Relaxed structures from a DFT study of the reaction N-H* + SiH3(NsBu2) → N-SiH3* + HNsBu2 (first ligand exchange; NsBu2 = di-sec-butylamido) on β-Si3N4(0001) with 6.0 NH2 and 6.0 NH per nm²

They can include metastable forms, forms that only their symmetry keeps from distorting, and reference structures, such as a clean host or a free molecule. Many lattices were held, and may come from another functional. Learned potentials proposed many of the starting structures, and made any amorphous part.

A slab (8 C, 66 H, 70 N and 46 Si atoms), relaxed in r2SCAN+rVV10 with the first 60 atoms held:
190
Lattice="13.1581 0 0 -6.5791 11.3953 0 0 0 27.5" pbc="T T F"
H 10.907 0.976 6
H 6.859 1.361 6
H 1.971 1.461 6
H 4.328 4.775 6
H 0.28 5.159 6
H 8.55 5.26 6
H -2.251 8.573 6
H 6.859 8.958 6
H 1.971 9.058 6
H 4.546 1.866 6.36
H -0.657 2.727 6.36
H 9.269 3.005 6.359
H -2.033 5.664 6.36
H 5.922 6.525 6.36
H 2.689 6.803 6.359
H 4.546 9.463 6.36
H -0.657 10.323 6.36
H -3.89 10.602 6.359
N 8.772 0 7.197
Si 10.487 0.212 7.197
Si 7.731 1.379 7.197
Si 1.52 2.207 7.197
N -0.203 2.392 7.197
N 4.609 2.426 7.197
N 8.752 2.779 7.197
N 2.193 3.798 7.197
Si 3.908 4.011 7.197
Si 1.152 5.177 7.197
Si 8.099 6.006 7.197
N -1.97 6.225 7.197
N 6.376 6.191 7.197
N 2.173 6.577 7.197
N -4.386 7.597 7.197
Si -2.672 7.809 7.197
Si 7.731 8.975 7.197
Si 1.52 9.804 7.197
N -0.203 9.989 7.197
N 4.609 10.023 7.197
N -4.406 10.375 7.197
N 4.386 0 8.649
N 10.985 1.02 8.649
N 1.97 1.372 8.649
N 6.783 1.406 8.649
Si 5.059 1.591 8.649
Si -1.152 2.42 8.649
Si 9.251 3.586 8.649
N -2.193 3.799 8.649
N 4.406 4.818 8.649
N 0.203 5.205 8.649
N 8.549 5.171 8.649
Si -1.52 5.389 8.649
Si 5.427 6.218 8.649
Si 2.672 7.384 8.649
N 4.386 7.597 8.649
N -2.173 8.617 8.649
N 1.97 8.969 8.649
N 6.782 9.003 8.649
Si 5.059 9.188 8.649
Si -1.152 10.017 8.649
Si -3.908 11.183 8.649
N 8.772 0 10.131
Si 10.493 0.2 10.101
Si 7.739 1.39 10.101
Si 1.506 2.207 10.102
N -0.219 2.391 10.094
N 4.618 2.413 10.094
N 8.759 2.793 10.094
N 2.193 3.798 10.131
Si 3.914 3.998 10.101
Si 1.159 5.188 10.101
Si 8.085 6.007 10.102
N -1.962 6.211 10.094
N 6.36 6.19 10.095
N 2.182 6.59 10.094
N -4.386 7.597 10.132
Si -2.665 7.797 10.101
Si 7.738 8.987 10.101
Si 1.505 9.805 10.099
N -0.219 9.989 10.094
N 4.618 10.01 10.094
N -4.399 10.389 10.094
N 4.387 -0.001 11.645
N 10.99 1.003 11.555
N 1.952 1.374 11.555
N 6.795 1.42 11.555
Si 5.076 1.585 11.555
Si -1.163 2.409 11.556
Si 9.245 3.602 11.556
N -2.194 3.799 11.648
N 4.412 4.801 11.556
N 0.215 5.217 11.554
N 8.53 5.175 11.556
Si -1.505 5.386 11.556
Si 5.416 6.207 11.557
Si 2.667 7.4 11.556
N 4.386 7.598 11.65
N -2.168 8.599 11.555
N 1.952 8.973 11.551
N 6.795 9.018 11.556
Si 5.075 9.185 11.556
Si -1.163 10.004 11.555
Si -3.911 11.198 11.555
N -0.158 2.418 12.938
N 4.563 2.448 12.937
N 8.751 2.727 12.939
N 6.42 6.218 12.941
N -2.016 6.251 12.938
N 2.177 6.517 12.937
N -0.157 10.016 12.936
N 4.562 10.051 12.938
N -4.401 10.322 12.937
Si 10.476 0.23 13.018
Si 7.722 1.364 13.019
Si 1.536 2.205 13.018
Si 3.896 4.019 13.013
Si 1.144 5.156 13.016
Si 8.116 6.008 13.019
Si -2.681 7.824 13.018
Si 7.726 8.961 13.017
Si 1.538 9.81 13.01
N 8.772 0.003 13.179
N 2.193 3.795 13.179
N -4.386 7.597 13.181
H 4.142 1.815 13.618
H 9.512 2.677 13.618
H -0.494 3.102 13.618
H -2.438 5.617 13.619
H 2.939 6.464 13.614
H 6.085 6.908 13.617
H 4.122 9.416 13.606
H -3.64 10.271 13.616
H -0.495 10.695 13.621
N 10.91 1.135 14.424
N 6.723 1.287 14.425
N 2.101 1.376 14.425
N 4.34 4.916 14.426
N 0.138 5.079 14.419
N 8.68 5.175 14.424
N -2.244 8.73 14.423
N 6.721 8.892 14.42
N 2.116 8.968 14.397
H 5.327 5.114 14.537
H -0.527 5.83 14.549
H 1.811 8.009 14.509
H 6.047 9.637 14.543
H 1.796 0.421 14.554
H 11.888 1.348 14.564
H 6.053 2.03 14.572
H 8.374 4.221 14.557
H -1.264 8.938 14.561
H 10.464 0.831 15.28
H 7.21 1.045 15.278
H 2.027 1.91 15.282
H 3.939 4.551 15.281
H 0.636 4.882 15.278
H 8.626 5.709 15.281
H -2.678 8.411 15.28
H 7.209 8.684 15.282
H 2.069 9.474 15.271
H 4.184 8.371 15.835
H 4.903 6.836 16.283
H 0.214 7.261 16.3
H 2.486 6.694 16.419
C 4.342 7.689 16.67
H 3.692 10.347 16.787
H -0.034 9.613 16.866
C 3.013 7.201 17.241
H 2.107 11.022 17.207
Si 0.442 8.284 17.346
H 4.963 8.18 17.426
C 3.035 10.609 17.62
N 2.128 8.3 17.679
H 1.696 4.754 17.76
H 4.057 5.497 18.043
H 10.098 -0.001 18.208
C 3.236 6.16 18.347
H -0.427 7.946 18.513
C 2.73 9.379 18.479
C 1.997 5.329 18.643
H 1.149 5.957 18.929
H 3.677 8.999 18.884
H 3.58 6.674 19.254
H 0.866 10.062 19.332
H 2.17 4.62 19.457
C 1.863 9.762 19.683
H 2.294 10.661 20.138
H 1.333 7.749 20.294
C 1.747 8.662 20.726
H 2.728 8.418 21.143
H 1.098 8.965 21.552

A slab (8 C, 66 H, 70 N and 46 Si atoms), relaxed in r2SCAN+rVV10 with the first 60 atoms held:
190
Lattice="13.1581 0 0 -6.5791 11.3953 0 0 0 27.5" pbc="T T F"
H 10.907 0.976 6
H 6.859 1.361 6
H 1.971 1.461 6
H 4.328 4.775 6
H 0.28 5.159 6
H 8.55 5.26 6
H -2.251 8.573 6
H 6.859 8.958 6
H 1.971 9.058 6
H 4.546 1.866 6.36
H -0.657 2.727 6.36
H 9.268 3.005 6.359
H -2.033 5.664 6.36
H 5.922 6.525 6.36
H 2.69 6.803 6.359
H 4.546 9.463 6.36
H -0.657 10.323 6.36
H -3.89 10.602 6.359
N 8.772 0 7.197
Si 10.487 0.212 7.197
Si 7.731 1.378 7.197
Si 1.52 2.207 7.197
N -0.203 2.392 7.197
N 4.609 2.426 7.197
N 8.752 2.779 7.197
N 2.193 3.798 7.197
Si 3.908 4.011 7.197
Si 1.152 5.177 7.197
Si 8.099 6.006 7.197
N -1.97 6.225 7.197
N 6.376 6.19 7.197
N 2.173 6.577 7.197
N -4.386 7.597 7.197
Si -2.672 7.809 7.197
Si 7.731 8.975 7.197
Si 1.52 9.804 7.197
N -0.203 9.989 7.197
N 4.609 10.023 7.197
N -4.406 10.375 7.197
N 4.386 0 8.649
N 10.985 1.02 8.649
N 1.97 1.372 8.649
N 6.782 1.406 8.649
Si 5.059 1.591 8.649
Si -1.152 2.42 8.649
Si 9.251 3.586 8.649
N -2.193 3.798 8.649
N 4.406 4.818 8.649
N 0.203 5.205 8.649
N 8.549 5.171 8.649
Si -1.52 5.39 8.649
Si 5.427 6.218 8.649
Si 2.672 7.384 8.649
N 4.386 7.597 8.649
N -2.173 8.617 8.649
N 1.97 8.969 8.649
N 6.782 9.003 8.649
Si 5.059 9.188 8.649
Si -1.152 10.017 8.649
Si -3.908 11.183 8.649
N 8.772 0 10.133
Si 10.493 0.2 10.102
Si 7.738 1.391 10.1
Si 1.505 2.207 10.102
N -0.219 2.39 10.094
N 4.616 2.412 10.094
N 8.76 2.792 10.093
N 2.193 3.798 10.132
Si 3.913 3.998 10.101
Si 1.159 5.189 10.102
Si 8.085 6.006 10.102
N -1.962 6.212 10.093
N 6.36 6.19 10.095
N 2.182 6.59 10.094
N -4.386 7.597 10.133
Si -2.665 7.798 10.101
Si 7.738 8.988 10.103
Si 1.506 9.805 10.102
N -0.219 9.989 10.095
N 4.618 10.01 10.095
N -4.399 10.389 10.095
N 4.386 -0.001 11.648
N 10.992 1 11.557
N 1.949 1.374 11.557
N 6.794 1.424 11.554
Si 5.074 1.586 11.554
Si -1.164 2.407 11.554
Si 9.249 3.602 11.552
N -2.191 3.798 11.64
N 4.412 4.8 11.556
N 0.216 5.22 11.555
N 8.53 5.173 11.555
Si -1.504 5.384 11.553
Si 5.416 6.206 11.556
Si 2.668 7.401 11.556
N 4.386 7.597 11.647
N -2.168 8.599 11.557
N 1.952 8.973 11.556
N 6.796 9.019 11.558
Si 5.075 9.185 11.557
Si -1.162 10.005 11.557
Si -3.912 11.197 11.558
N -0.162 2.423 12.937
N 4.546 2.447 12.934
N 8.768 2.722 12.931
N -2.022 6.244 12.934
N 6.421 6.219 12.938
N 2.177 6.521 12.936
N -0.156 10.019 12.938
N 4.562 10.047 12.94
N -4.399 10.319 12.941
Si 10.478 0.226 13.021
Si 7.731 1.366 13.011
Si 1.53 2.21 13.016
Si 3.893 4.025 13.017
Si 1.143 5.163 13.018
Si 8.114 6.005 13.018
Si -2.684 7.817 13.015
Si 7.725 8.959 13.02
Si 1.538 9.806 13.02
N 8.773 0.001 13.184
N 2.189 3.799 13.183
N 8.771 7.594 13.181
H 4.105 1.811 13.603
H 9.53 2.668 13.61
H -0.5 3.106 13.617
H -2.444 5.61 13.614
H 2.935 6.474 13.619
H 6.085 6.902 13.618
H 4.136 9.415 13.62
H -3.641 10.274 13.624
H -0.497 10.689 13.628
N 10.915 1.129 14.428
N 6.714 1.34 14.403
N 2.089 1.376 14.424
H 6.015 2.072 14.438
N 4.341 4.924 14.423
N 0.141 5.096 14.425
N 8.675 5.17 14.425
N -2.225 8.701 14.43
N 6.723 8.888 14.427
N 2.104 8.967 14.421
H 1.786 0.419 14.549
H 8.375 4.211 14.547
H 5.323 5.134 14.545
H 1.789 8.012 14.537
H -1.233 8.873 14.54
H 11.895 1.337 14.563
H -0.532 5.84 14.551
H 6.049 9.632 14.554
H 10.479 0.806 15.282
H 7.198 1.258 15.289
H 2.008 1.906 15.282
H 3.927 4.583 15.281
H 0.641 4.898 15.282
H 8.593 5.696 15.285
H -2.625 8.333 15.285
H 7.223 8.689 15.284
H 2.002 9.494 15.278
H 4.355 0.185 15.746
H -0.229 10.211 15.992
H 4.159 2.267 16.282
H 8.391 0.055 16.425
H 6.567 3.165 16.353
Si -1.302 10.947 16.702
H 3.113 10.504 17.156
C 4.147 2.441 17.365
C 6.555 3.136 17.446
C 2.318 11.225 17.368
H 3.987 3.518 17.501
H -2.055 9.899 17.465
H 2.031 2.01 17.631
N 5.98 0.741 17.748
H 9.367 0.754 17.721
H 7.561 2.878 17.788
H 6.323 4.144 17.808
H 3.067 0.605 17.861
C 3 1.684 18.022
C 5.521 2.128 17.953
H 0.864 9.768 18.031
C 1.344 10.682 18.404
C 6.857 0.291 18.847
H 5.424 2.27 19.042
H 2.992 1.855 19.103
H 7.4 1.182 19.196
H 1.896 10.38 19.302
H -1.025 10.199 19.74
C -0.531 11.134 20.022
H 5.274 0.446 20.331
H 0.111 10.933 20.886

A slab (47 H, 69 N and 46 Si atoms), relaxed in r2SCAN+rVV10 with the first 60 atoms held:
162
Lattice="13.1581 0 0 -6.5791 11.3953 0 0 0 27.5" pbc="T T F"
H 10.907 0.976 6
H 6.859 1.361 6
H 1.971 1.461 6
H 4.328 4.775 6
H 0.28 5.159 6
H 8.55 5.26 6
H -2.251 8.573 6
H 6.859 8.958 6
H 1.971 9.058 6
H 4.546 1.866 6.36
H -0.657 2.727 6.36
H 9.269 3.005 6.359
H -2.033 5.664 6.36
H 5.922 6.525 6.36
H 2.689 6.803 6.359
H 4.546 9.463 6.36
H -0.657 10.323 6.36
H -3.89 10.602 6.359
N 8.772 0 7.197
Si 10.487 0.212 7.197
Si 7.731 1.379 7.197
Si 1.52 2.207 7.197
N -0.203 2.392 7.197
N 4.609 2.426 7.197
N 8.752 2.779 7.197
N 2.193 3.798 7.197
Si 3.908 4.011 7.197
Si 1.152 5.177 7.197
Si 8.099 6.006 7.197
N -1.97 6.225 7.197
N 6.376 6.191 7.197
N 2.173 6.577 7.197
N -4.386 7.597 7.197
Si -2.672 7.809 7.197
Si 7.731 8.975 7.197
Si 1.52 9.804 7.197
N -0.203 9.989 7.197
N 4.609 10.023 7.197
N -4.406 10.375 7.197
N 4.386 0 8.649
N 10.985 1.02 8.649
N 1.97 1.372 8.649
N 6.783 1.406 8.649
Si 5.059 1.591 8.649
Si -1.152 2.42 8.649
Si 9.251 3.586 8.649
N -2.193 3.799 8.649
N 4.406 4.818 8.649
N 0.203 5.205 8.649
N 8.549 5.171 8.649
Si -1.52 5.389 8.649
Si 5.427 6.218 8.649
Si 2.672 7.384 8.649
N 4.386 7.597 8.649
N -2.173 8.617 8.649
N 1.97 8.969 8.649
N 6.782 9.003 8.649
Si 5.059 9.188 8.649
Si -1.152 10.017 8.649
Si -3.908 11.183 8.649
Si 10.493 0.201 10.102
Si 7.738 1.39 10.103
Si 1.505 2.208 10.101
N -0.219 2.392 10.094
N 4.619 2.413 10.095
N 8.76 2.792 10.094
N 2.193 3.799 10.132
Si 3.914 3.998 10.101
Si 1.159 5.189 10.102
Si 8.086 6.006 10.101
N -1.962 6.212 10.094
N 6.361 6.19 10.093
N 2.182 6.59 10.093
N -4.385 7.597 10.131
Si -2.665 7.797 10.101
Si 7.739 8.987 10.101
Si 1.504 9.803 10.101
N -0.219 9.989 10.093
N 4.617 10.01 10.094
N -4.399 10.39 10.094
N 2.193 11.394 10.136
N 4.384 0.002 11.644
N 10.99 1.002 11.556
N 1.951 1.376 11.555
N 6.797 1.418 11.558
Si 5.078 1.587 11.556
Si -1.164 2.409 11.556
Si 9.245 3.6 11.557
N -2.194 3.799 11.646
N 4.413 4.801 11.554
N 0.216 5.223 11.556
N 8.53 5.174 11.555
Si -1.506 5.386 11.556
Si 5.419 6.206 11.555
Si 2.671 7.399 11.552
N 4.389 7.598 11.647
N -2.169 8.601 11.554
N 1.948 8.969 11.557
N 6.796 9.018 11.555
Si 5.077 9.185 11.552
Si -1.166 10.007 11.553
Si -3.913 11.199 11.555
N -0.155 2.428 12.934
N 4.565 2.451 12.938
N 8.754 2.722 12.937
N 6.423 6.22 12.937
N -2.02 6.252 12.936
N 2.195 6.512 12.938
N -0.16 10.025 12.932
N 4.561 10.052 12.932
N -4.405 10.323 12.937
Si 10.478 0.233 13.023
Si 7.721 1.364 13.027
Si 1.538 2.209 13.018
Si 3.9 4.022 13.016
Si 1.146 5.158 13.017
Si 8.118 6.007 13.018
Si -2.682 7.826 13.018
Si 7.724 8.961 13.018
Si 1.53 9.81 13.016
N 2.196 3.798 13.179
N -4.388 7.598 13.181
N 2.194 11.392 13.199
H 4.148 1.818 13.622
H 9.511 2.677 13.621
H -0.494 3.107 13.617
H -2.44 5.619 13.618
H 2.985 6.406 13.58
H 6.084 6.902 13.617
H 4.196 9.412 13.634
H -3.644 10.273 13.617
H -0.502 10.7 13.618
H 1.839 7.926 14.309
N 10.926 1.145 14.417
N 6.72 1.29 14.427
N 2.1 1.377 14.423
N 4.336 4.936 14.418
N 0.146 5.107 14.424
N 8.68 5.175 14.423
N -2.244 8.73 14.422
N 1.994 8.928 14.422
N 6.718 8.896 14.425
H 11.909 1.359 14.528
H 5.316 5.145 14.549
H -0.527 5.854 14.537
H 1.794 0.421 14.552
H 6.054 2.034 14.581
H 8.374 4.22 14.557
H -1.266 8.941 14.564
H 6.078 9.664 14.574
H 10.522 0.811 15.282
H 7.186 1.009 15.279
H 2.033 1.907 15.282
H 3.906 4.617 15.276
H 0.646 4.93 15.286
H 8.626 5.707 15.281
H -2.684 8.418 15.278
H 7.213 8.664 15.276
Si 2.333 9.494 15.996
H 3.696 10.087 16.116
H 1.389 10.546 16.47
H 2.266 8.35 16.941

A slab (47 H, 69 N and 46 Si atoms), relaxed in r2SCAN+rVV10 with the first 60 atoms held:
162
Lattice="13.1581 0 0 -6.5791 11.3953 0 0 0 27.5" pbc="T T F"
H 10.907 0.976 6
H 6.859 1.361 6
H 1.971 1.461 6
H 4.328 4.775 6
H 0.28 5.159 6
H 8.55 5.26 6
H -2.251 8.573 6
H 6.859 8.958 6
H 1.971 9.058 6
H 4.546 1.866 6.36
H -0.657 2.727 6.36
H 9.269 3.005 6.359
H -2.033 5.664 6.36
H 5.922 6.525 6.36
H 2.689 6.803 6.359
H 4.546 9.463 6.36
H -0.657 10.323 6.36
H -3.89 10.602 6.359
N 8.772 0 7.197
Si 10.487 0.212 7.197
Si 7.731 1.379 7.197
Si 1.52 2.207 7.197
N -0.203 2.392 7.197
N 4.609 2.426 7.197
N 8.752 2.779 7.197
N 2.193 3.798 7.197
Si 3.908 4.011 7.197
Si 1.152 5.177 7.197
Si 8.099 6.006 7.197
N -1.97 6.225 7.197
N 6.376 6.191 7.197
N 2.173 6.577 7.197
N -4.386 7.597 7.197
Si -2.672 7.809 7.197
Si 7.731 8.975 7.197
Si 1.52 9.804 7.197
N -0.203 9.989 7.197
N 4.609 10.023 7.197
N -4.406 10.375 7.197
N 4.386 0 8.649
N 10.985 1.02 8.649
N 1.97 1.372 8.649
N 6.783 1.406 8.649
Si 5.059 1.591 8.649
Si -1.152 2.42 8.649
Si 9.251 3.586 8.649
N -2.193 3.799 8.649
N 4.406 4.818 8.649
N 0.203 5.205 8.649
N 8.549 5.171 8.649
Si -1.52 5.389 8.649
Si 5.427 6.218 8.649
Si 2.672 7.384 8.649
N 4.386 7.597 8.649
N -2.173 8.617 8.649
N 1.97 8.969 8.649
N 6.782 9.003 8.649
Si 5.059 9.188 8.649
Si -1.152 10.017 8.649
Si -3.908 11.183 8.649
N 8.772 0 10.125
Si 10.492 0.201 10.097
Si 7.739 1.39 10.099
Si 1.508 2.208 10.1
N -0.217 2.393 10.092
N 4.616 2.412 10.095
N 8.76 2.792 10.094
N 2.192 3.799 10.127
Si 3.913 3.998 10.1
Si 1.158 5.189 10.101
Si 8.083 6.007 10.1
N -1.963 6.212 10.094
N 6.358 6.192 10.096
N 2.177 6.594 10.1
N -4.386 7.597 10.129
Si -2.666 7.797 10.1
Si 7.739 8.987 10.1
Si 1.508 9.805 10.104
N -0.217 9.985 10.098
N 4.614 10.009 10.093
N -4.397 10.388 10.094
N 10.993 1.007 11.545
N 6.79 9.01 11.549
Si 5.072 9.181 11.549
N 1.962 1.376 11.55
N 6.794 1.417 11.551
Si 5.075 1.585 11.557
Si -1.158 2.411 11.553
Si 9.246 3.604 11.554
N -2.193 3.799 11.649
N 4.405 4.804 11.553
N 0.212 5.215 11.55
N 8.53 5.176 11.553
Si -1.507 5.388 11.557
Si 5.411 6.206 11.556
Si 2.655 7.4 11.568
N -2.171 8.599 11.555
N 1.958 8.98 11.565
Si -1.158 9.997 11.563
Si -3.908 11.196 11.556
N 4.378 7.595 11.658
N -2.187 11.39 11.656
N -0.153 2.406 12.934
N 4.569 2.455 12.937
N 8.745 2.735 12.937
N 6.417 6.212 12.936
N -2.019 6.257 12.94
N 4.574 10.062 12.927
N -4.414 10.324 12.935
Si 10.479 0.238 13.004
Si 7.722 1.369 13.011
Si 1.543 2.208 13.012
Si 3.9 4.027 13.017
Si 1.133 5.153 13.016
Si 8.111 6.005 13.015
N 2.131 6.548 12.962
Si -2.693 7.827 13.016
Si 7.717 8.96 13.011
Si 1.544 9.813 13.027
N -0.153 9.983 12.955
N 8.777 0.013 13.144
N 2.196 3.801 13.168
N 8.761 7.595 13.172
H 4.148 1.824 13.621
H 9.504 2.69 13.619
H -0.478 3.102 13.61
H -2.446 5.622 13.616
H 2.887 6.502 13.647
H 6.071 6.879 13.626
H 4.247 9.419 13.642
H -3.655 10.266 13.617
H -0.495 10.66 13.64
N 10.91 1.129 14.417
N 6.725 1.276 14.418
N 2.114 1.383 14.418
N 4.336 4.931 14.418
N 0.105 5.002 14.397
N 8.677 5.178 14.424
N -2.291 8.749 14.421
N 6.719 8.897 14.426
H -0.563 5.746 14.544
N 2.097 9.127 14.532
H 1.811 0.428 14.552
H 11.884 1.353 14.57
H 6.051 2.014 14.568
H 8.364 4.227 14.561
H 5.315 5.126 14.576
H -1.312 8.934 14.587
H 6.113 9.69 14.59
H 2.556 9.888 15.023
H 10.43 0.891 15.273
H 7.206 1.025 15.272
H 2.056 1.917 15.275
H 3.86 4.67 15.271
H 0.612 4.811 15.252
H 8.618 5.716 15.279
H -2.739 8.418 15.266
H 7.228 8.654 15.267
H 0.112 7.619 15.476
Si 1.529 7.985 15.685
H 2.325 6.737 15.793
H 1.633 8.653 17.015

A slab (47 H, 69 N and 46 Si atoms), relaxed in r2SCAN+rVV10 with the first 60 atoms held:
162
Lattice="13.1581 0 0 -6.5791 11.3953 0 0 0 27.5" pbc="T T F"
H 10.907 0.976 6
H 6.859 1.361 6
H 1.971 1.461 6
H 4.328 4.775 6
H 0.28 5.159 6
H 8.55 5.26 6
H -2.251 8.573 6
H 6.859 8.958 6
H 1.971 9.058 6
H 4.546 1.866 6.36
H -0.657 2.727 6.36
H 9.268 3.005 6.359
H -2.033 5.664 6.36
H 5.922 6.525 6.36
H 2.69 6.803 6.359
H 4.546 9.463 6.36
H -0.657 10.323 6.36
H -3.89 10.602 6.359
N 8.772 0 7.197
Si 10.487 0.212 7.197
Si 7.731 1.378 7.197
Si 1.52 2.207 7.197
N -0.203 2.392 7.197
N 4.609 2.426 7.197
N 8.752 2.779 7.197
N 2.193 3.798 7.197
Si 3.908 4.011 7.197
Si 1.152 5.177 7.197
Si 8.099 6.006 7.197
N -1.97 6.225 7.197
N 6.376 6.19 7.197
N 2.173 6.577 7.197
N -4.386 7.597 7.197
Si -2.672 7.809 7.197
Si 7.731 8.975 7.197
Si 1.52 9.804 7.197
N -0.203 9.989 7.197
N 4.609 10.023 7.197
N -4.406 10.375 7.197
N 4.386 0 8.649
N 10.985 1.02 8.649
N 1.97 1.372 8.649
N 6.782 1.406 8.649
Si 5.059 1.591 8.649
Si -1.152 2.42 8.649
Si 9.251 3.586 8.649
N -2.193 3.798 8.649
N 4.406 4.818 8.649
N 0.203 5.205 8.649
N 8.549 5.171 8.649
Si -1.52 5.39 8.649
Si 5.427 6.218 8.649
Si 2.672 7.384 8.649
N 4.386 7.597 8.649
N -2.173 8.617 8.649
N 1.97 8.969 8.649
N 6.782 9.003 8.649
Si 5.059 9.188 8.649
Si -1.152 10.017 8.649
Si -3.908 11.183 8.649
Si 10.493 0.201 10.102
Si 7.738 1.39 10.103
Si 1.505 2.208 10.102
N -0.22 2.391 10.094
N 4.619 2.413 10.095
N 8.76 2.791 10.094
N 2.193 3.798 10.131
Si 3.914 3.998 10.101
Si 1.159 5.189 10.102
Si 8.086 6.006 10.102
N -1.962 6.212 10.094
N 6.361 6.19 10.094
N 2.182 6.59 10.094
N -4.386 7.597 10.132
Si -2.665 7.798 10.102
Si 7.739 8.987 10.102
Si 1.505 9.804 10.102
N -0.219 9.989 10.093
N 4.617 10.01 10.095
N -4.4 10.39 10.094
N 2.193 11.394 10.136
N 4.384 0.002 11.644
N 10.99 1.002 11.556
N 1.951 1.376 11.555
N 6.797 1.418 11.558
Si 5.078 1.586 11.556
Si -1.164 2.409 11.556
Si 9.245 3.601 11.557
N -2.194 3.799 11.647
N 4.412 4.802 11.554
N 0.215 5.223 11.556
N 8.531 5.174 11.556
Si -1.506 5.386 11.556
Si 5.418 6.206 11.555
Si 2.67 7.399 11.554
N 4.388 7.598 11.649
N -2.168 8.6 11.555
N 1.949 8.97 11.557
N 6.795 9.017 11.556
Si 5.077 9.185 11.554
Si -1.166 10.007 11.553
Si -3.913 11.199 11.556
N -0.155 2.427 12.934
N 4.564 2.452 12.937
N 8.754 2.723 12.937
N 6.423 6.22 12.936
N -2.018 6.252 12.937
N 2.19 6.515 12.94
N -0.16 10.027 12.931
N 4.561 10.053 12.934
N -4.405 10.323 12.938
Si 10.478 0.233 13.023
Si 7.721 1.365 13.027
Si 1.538 2.209 13.018
Si 3.9 4.022 13.015
Si 1.145 5.158 13.017
Si 8.118 6.007 13.019
Si -2.681 7.826 13.019
Si 7.724 8.961 13.019
Si 1.53 9.811 13.015
N 2.195 3.798 13.179
N -4.386 7.598 13.182
N 2.194 11.393 13.199
H 4.148 1.818 13.621
H 9.511 2.677 13.621
H -0.493 3.108 13.616
H -2.438 5.619 13.619
H 2.977 6.413 13.586
H 6.084 6.9 13.617
H 4.2 9.414 13.637
H -3.645 10.275 13.619
H -0.501 10.703 13.616
H 1.83 7.937 14.336
N 10.923 1.147 14.416
N 6.719 1.294 14.426
N 2.1 1.378 14.423
N 4.337 4.933 14.418
N 0.144 5.096 14.422
N 8.679 5.175 14.424
N -2.239 8.729 14.423
N 1.992 8.938 14.43
N 6.72 8.893 14.426
H 11.904 1.364 14.529
H 1.792 0.424 14.555
H 6.055 2.039 14.581
H 8.372 4.221 14.56
H 5.318 5.138 14.552
H -0.525 5.843 14.551
H -1.258 8.936 14.56
H 6.081 9.66 14.583
H 10.516 0.815 15.28
H 7.181 1.005 15.278
H 2.034 1.911 15.281
H 3.904 4.616 15.276
H 0.64 4.893 15.281
H 8.629 5.709 15.281
H -2.673 8.414 15.281
H 7.214 8.652 15.276
Si 2.294 9.54 15.998
H 3.661 10.119 16.145
H 1.35 10.615 16.415
H 2.176 8.426 16.973
